Computed values

a collision-limit estimate on ωB97M-V//PBE0-D3(BJ) predicts that the gas-phase reaction TeH(SMe) → TeH + SMe (remark: not checked against measurements; spin-orbit coupling is treated only roughly) has a log10 of an upper bound on the high-pressure rate constant in s⁻¹ (200 °C) of -5.0, a log10 of an upper bound on the high-pressure rate constant in s⁻¹ (300 °C) of -1.2 and a log10 of an upper bound on the high-pressure rate constant in s⁻¹ (400 °C) of 1.4.

optB88-vdW//rev-vdW-DF2 predicts that the reaction TiCl* → Ti* + Cl* on Si/Ti-terminated C54-TiSi2(131) (axes a < b < c) (remark: this method puts whole depositions too far uphill) has a reaction energy (each species adsorbed separately) of 0.60 eV.

DFT-HSE06 gives F migration by the vacancy mechanism in beta-Ga2O3 (C2/m) (path: the lowest for long-range travel along one line, on O's site, paired with a vacancy of O, charge +3) (remark: the pair may not be bound; a rival form or path lies close; not checked against measurements) a lowest principal value of the saddle's elastic dipole less the ground state's orientation average (positive if it expands the crystal) of -11.4 eV, a middle principal value of the saddle's elastic dipole less the ground state's orientation average (positive if it expands the crystal) of 1.5 eV and a highest principal value of the saddle's elastic dipole less the ground state's orientation average (positive if it expands the crystal) of 3.8 eV.

rev-vdW-DF2 predicts that CCC adsorbed on Si-terminated ZrSi2(021) (axes c < a < b) (remark: this method missed its lab check) has a formation energy (against CH4(g) and H2(g)) of 4.61 eV.

HISS gives interstitial H atom in the vicinity of the a-HfO2/a-InGa3Zn2O8 interface (distance to interface 1 = 4.9 Å, in a-InGa3Zn2O8, CN(O) = 1 at q = +1, CN(Ga) = 1 and CN(Zn) = 1 at q = -1) (remark: one site in one model; a metastable level in HSE06; a charge may be bound only by the small cell; the same calculation in HSE06 missed its lab check) a transition level above valence band of amorphous InGa3Zn2O8 (0/-1) of 2.01 eV.

DFT-r2SCAN predicts that the antiphase boundary with (110) as its boundary plane in cadmium telluride (F-43m, #216) (translated parallel to the fault from the ideal position, compressed 3% perpendicular to it at constant stress, mechanical work included) (remark: not checked against measurements) has a fault energy of 1001 mJ/m².

r2SCAN+rVV10 predicts that wurtzite ZnO with Mg on 41.7% of the cation sites (stress-free, one quasi-random Zn28Mg20O48 cell, uniform polarization reversal through the layered hexagonal structure) (remark: not checked against measurements) has a switching barrier of 40.1 meV per formula unit and an energy of the reversed state relative to the start, with the dopants left in place of 0.0 meV per formula unit.

DFT-PBEsol gives zinc blende Zn0.67Mg0.33O with uncompensated vacancies on 2.08% of the O sites (stress-free, one quasi-random Zn32Mg16O47 cell) (remark: not checked against measurements) an energy relative to the wurtzite phase of 23.1 meV per formula unit.

CCSD(T)//ωB97X-D3(BJ) gives the gas-phase dissociation isoprene → CH3C(CH2)CCH2 + H (parent molecule: 2-methyl-1,3-butadiene) (remark: not checked against measurements) a bond dissociation energy at 0 K of 4.36 eV.

DD-PBE0 predicts that N on O's site in amorphous In-Ga-Zn oxide (In:Ga:Zn = 5:1:6) (at an O site originally bonded to Ga at 1.82 Å, Zn at 1.85 Å, In at 2.06 Å) (remark: a learned potential made the glass; not checked against measurements, and a related check on crystals missed; a single hole may be bound too weakly; one site in one model) has a transition level below conduction band (+1/0) of 0.69 eV, a transition level below conduction band (0/-1) of 0.87 eV, a transition level above valence band (+1/0) of 2.03 eV and a transition level above valence band (0/-1) of 1.84 eV.

r2SCAN-D4/SMD//B3LYP-D4 predicts that the aqueous cleavage of the Ge-H bond of Ge(GeH3)2(SiH3)-H (a cluster model of SiGe) by water (3 further explicit waters, in pure water, direct path with no adduct) (remark: this method missed its lab check; the change with temperature is unreliable; ωB97M-V's barriers for Ge and SiGe are far above those from measured etch rates) has a log10 of the Eyring rate per bond in s⁻¹ (80 °C, in pure water) of -14.6 and a log10 of the Eyring rate per bond in s⁻¹ (160 °C, in pure water) of -11.1.

PBE0-D3(BJ)//ωB97X-D3(BJ) predicts that electron-impact dissociative attachment of SeO3 gas forming SeO2 and O⁻ (remark: not checked against measurements) has a thermochemical threshold energy at 0 K of 0.69 eV.

HSE06 on r2SCAN geometries predicts that an O atom (bonded to 3 In; 3.34 Å from the defect) at an O vacancy holding one H (charge +1; as H on metal; the missing O was bonded to 3 In and 1 Ga; nearest metals In at 2.0 Å, In at 2.2 Å, In at 2.3 Å, Ga at 2.9 Å and In at 3.7 Å) in amorphous In-Ga-O with In:Ga = 3:1 (remark: such values missed their lab check; a learned potential made the glass) has a quadrupole coupling C_Q of ¹⁷O of 6.10 MHz.

rev-vdW-DF2//r2SCAN+rVV10 predicts that the reaction [C5H7O2]* + Hf(MeCp)2Me(OMe) → Me* + [C5H7O2]Hf(MeCp)2(OMe) (Hf(MeCp)2Me(OMe) = methoxo(methyl)bis(methylcyclopentadienyl)hafnium) at a full inhibitor layer of acetylacetone (enol) (bound by Hacac + NH2* → C5H7O2* + NH3; 3.4 per nm²) on amorphous Si3N4, surface groups: 4.3 NH2/nm² + 4.3 NH/nm² (1.16 nm² supercell) (remark: not checked against measurements; from a constrained structure, not a true saddle; its edge-sharing tetrahedra may be unusually reactive; one patch of a glass that a learned potential made; the slab has a lower form) has a transition-state energy (relative to the separated reactants) of 5.20 eV and an activation barrier (from the adsorbed state) of 5.93 eV.

optB88-vdW//rev-vdW-DF2 gives the reaction C2H5* → C2H4* + H* on Al/Ni-terminated NiAl(110) precovered with 4.3 CN per nm² (0.94 nm² cell) (remark: not checked against measurements; the search may have missed a lower arrangement of the layer) a reaction energy (each species adsorbed separately) of 0.18 eV.

DD-PBE0 + transition-state theory with r2SCAN prefactors predicts that interstitial H in non-crystalline In-Ga oxide of metal ratio In:Ga = 1:5 (sample #1, 180 atoms) (remark: a learned potential made the glass; the activation energy is too high, to judge by measurements) has a log10 of the defect's diffusivity in cm²/s (at 100 °C, Fermi level at the conduction band minimum, with trapping at charge -1) of -22.2, a log10 of the defect's diffusivity in cm²/s (at 200 °C, Fermi level at the conduction band minimum, with trapping at charge -1) of -17.7, a log10 of the defect's diffusivity in cm²/s (at 300 °C, Fermi level at the conduction band minimum, with trapping at charge -1) of -14.8 and a log10 of the defect's diffusivity in cm²/s (at 400 °C, Fermi level at the conduction band minimum, with trapping at charge -1) of -12.8.